Calculated properties

Crystal	Space group	Case	Method	Remark	Result
PbB2Te4	I422	-	r²SCAN	without LO-TO splitting	highest-frequency Γ mode without LO–TO splitting 637 cm⁻¹
Te2O2SeS	Pm	ε_biax = +1% in the (001) plane	CAM-B3LYP	-	onset of the high-absorption region (α ≥ 10/μm) 5.332 eV; R(589 nm) 19.19 %; refractive index at 589 nm 2.559; absorption index k at 589 nm 0.000; refractive index at 193 nm 4.052; absorption index k at 193 nm 1.990
Ba4SnBr10	I4/m	-	GLLB-SC	-	effective mass of electrons 1.64 m_e
TiCo7	P-6m2	+0.75% biaxial strain in the (0001) plane	SevenNet-0 (machine-learned potential)	-	cell volume per atom 11.4 Å3/atom
BaSrCuO2F2	Cmcm	-	SevenNet-0 (machine-learned potential)	-	VRH shear modulus G 36.43 GPa; E_Hill 95.24 GPa; VRH Poisson's ratio 0.307; longitudinal wave velocity of the polycrystalline aggregate 4.993 km s⁻¹; speed of sound (shear waves, polycrystal) 2.634 km s⁻¹; Debye temperature (elastic) 346.5 K
ScNiCuAl	P-3m1	-	PBEsol	-	elastic tensor component C33 186.8 GPa; elastic tensor component C44 48.97 GPa; VRH Poisson's ratio 0.297; longitudinal wave velocity of the polycrystalline aggregate 6.012 km s⁻¹; speed of sound (shear waves, polycrystal) 3.230 km s⁻¹; Debye temperature (elastic) 439.6 K
Ba2C3	Pnnm	-	LDA	-	mh* (harmonic average over directions) 0.852 m_e
Zr5WZn2	I4/mmm	-	WC	-	mean density of states in a window of roughly ±0.2 eV centred on EF 1.088 states/eV per atom
C10H4F3NO2S	P21/c	-	rVV10	without LO-TO splitting	highest-frequency Γ mode without LO–TO splitting 3186 cm⁻¹
Pt6ZnSb	P4/mmm	+1.2% biaxial strain in the (001) plane	PET-OMat-S (machine-learned potential)	-	cell volume per atom 16.1 Å3/atom
Ag2AlGaSe4	I-4	ε_biax = -0.8% in the (001) plane	r²SCAN	-	effective mass of electrons 0.13 m_e
ordered NaSe0.5S0.5	P63mc	ε_biax = +0.8% in the (10-10) plane	vdW-DF2	-	theoretical Eg 0.89 eV
FeAuSb4	P2/m	+3% biaxial strain in the (001) plane	SCAN	-	mean density of states in a window of roughly ±0.2 eV centred on EF 0.547 states/eV per atom
SrCa3Ni4	P3m1	-	HISS	-	magnetic moment per atom 0.14 μB per atom
HfTa2TiO8	P2/m	-	TASK	-	mean density of states in a window of roughly ±0.4 eV centred on EF 0.239 states/eV per atom; spin polarization ratio near the Fermi energy 96.95 %; maximum site-projected spin moment 0.994 μ_B
Sr4Pd8Bi3Sb	Fmm2	ε_biax = -3% in the (010) plane	PBEsol	-	mean density of states in a window of roughly ±0.4 eV centred on EF 0.481 states/eV per atom; E_strain 12.82 meV/atom; average in-plane stress (σxx + σyy)/2 (tensile > 0) -2.937 GPa
NiPdSi2	P4mm	-	HSE06	-	cell volume per atom 12.7 Å3/atom
Gd3O	P6322	-	r²SCAN	-	elastic tensor component C13 32.10 GPa; elastic tensor component C33 132.1 GPa; elastic tensor component C44 30.58 GPa; maximum site-projected spin moment 7.288 μ_B; VRH Poisson's ratio 0.282; longitudinal wave velocity of the polycrystalline aggregate 3.604 km s⁻¹
ZrTiMoO6	Cm	lattice fixed to that of HfZrMoO6	r²SCAN	-	theoretical Eg 0.00 eV
MnPd2Li	Fm-3m	-	PBEsol+DMFT	-	theoretical Eg 0.00 eV
Rh4CoPtAl6	P4/mmm	-	r²SCAN	-	magnetic moment per atom 0.04 μB per atom
C38H22	P21/c	under 0.5 GPa	PBEsol+D3	-	mh* (harmonic average over directions) 3.014 m_e
HfCr3Al2C2	P3m1	-	HSE06	-	bulk modulus B 192 GPa
Ni5Ag3	Pmm2	-	PBEsol	-	cell volume per atom 12.8 Å3/atom
NaScTe2	R-3m	-	r²SCAN	-	effective mass of electrons 0.62 m_e
Ba3ZrTi2O9	Pmm2	-	rSCAN	-	theoretical Eg 2.52 eV
B4AlP3As2	Imm2	-	LDA	doubtful: it includes the strain energy of another functional's geometry	heat of formation -0.19 eV/atom
LiGe2As3	Imm2	-	PBEsol	-	heat of formation -0.11 eV/atom
Cs2SrSe2O8	R-3m	-	MS0	-	theoretical Eg 4.56 eV
Hf4MoWPb2	P4/mmm	-	r²SCAN	-	cell volume per atom 20.3 Å3/atom
TiCuPtAl	F-43m	-	SOGGA11	-	heat of formation -0.76 eV/atom
ordered Si2.5Ge1.5C	R3m	+6.75% [11-20]/[1-100] shear strain	MACE-MPA-0 (machine-learned potential)	-	E_strain 5.602 meV/atom; shear stress 1.595 GPa